Simulation summary

| crystal | space group | system | theory | remark | result |
|---|---|---|---|---|---|
| Fr4ZnAs2 | R-3m | - | DFT (PBEsol) | doubtful: the gap is so narrow that the bands may be inverted | electron band mass 0.19 m0 |
| HgSnSe | P3m1 | - | MS-PBEl | doubtful: the gap is so narrow that the bands may be inverted | directional harmonic mean hole mass ⟨1/mh*⟩⁻¹ 0.401 m0 |
| BiSbAlS4Br | Cm | - | DFT-LDA | - | theoretical minimum direct band gap 1.481 eV |
| Ag2SnS2Te | Cmc2_1 | - | DFT (PBEsol) | - | bulk modulus B 53 GPa |
| CsZnGaF6 | P312 | - | HSE06 hybrid DFT | - | electron band mass 0.54 m0 |
| Sc6In2O | Fm-3m | - | r2SCAN meta-GGA | - | bulk modulus B 81 GPa |
| Ca2Au2PSb | P3m1 | pressurized to 3 GPa | SevenNet-l3i5 (machine-learned potential) | - | mean atomic volume 22.3 Å³ per atom |
| Lu3Y2GaN6 | P-6m2 | - | DFT (PBEsol) | - | bulk modulus B 144 GPa |
| Ba2Ca2IBr7 | Cm | - | r2SCAN+D3(BJ) | doubtful | electron band mass 0.66 m0 |
| Cs5AuI4 | I4/mmm | - | HISS | - | theoretical band-gap energy 3.41 eV |
| VGe2 | I4/mmm | - | r2SCAN meta-GGA | - | formation enthalpy -0.08 eV per atom |
| ZrCo2As2 | I4/mmm | in the ZrCo2P2 lattice | DFT (PBEsol) | - | minimum optical phonon frequency ω_min at the Γ point (imaginary modes negative) 148.6 cm-1 |
| Ti2MoC2Si | P3m1 | - | r2SCAN+SOC | - | density of electronic states g(E) within roughly 0.4 eV on either side of the Fermi level 0.396 states/eV per atom |
| Sr3Ti2SnO9 | P-3m1 | -3.6% uniaxial strain along [11-20] | r2SCAN+rVV10 | - | strain-induced change in total energy 14.75 meV/atom; uniaxial stress (+ tensile, − compressive) -10.75 GPa |
| HfTa3Rh4 | Cm | +1.6% biaxial strain parallel to (001) | DFT (PBEsol) | - | mean atomic volume 16.2 Å³ per atom |
| wurtzite-derived Zn2PN3 | - | ε_[100] = +2%, uniaxial | r2SCAN meta-GGA | - | mean atomic volume 10.5 Å³ per atom |